Computed values

Q: What does HSE06 on r2SCAN geometries give for a Ga atom (neighbours O at 1.81, 1.82 and 1.84 Å; nearest metal In at 3.03 Å; 2.0 Å from the defect) at an O vacancy (charge +1; the missing O was bonded to 2 In and 1 Ga; nearest metals In at 1.8 Å, Ga at 2.0 Å, Zn at 3.0 Å, In at 3.1 Å and Ga at 3.4 Å) in amorphous InGaZnO$_{4}$ with a low mass density of 4.75 g cm⁻³ (remark: a learned potential made the glass; this form is never the stable one in HSE06)?
A: The integrated s spin density within the atom's PAW sphere is 0.040 electrons, the α minus β p-electron population in the atom's PAW sphere is 0.075 electrons and the d spin density integrated over the atom's PAW sphere is 0.015 electrons.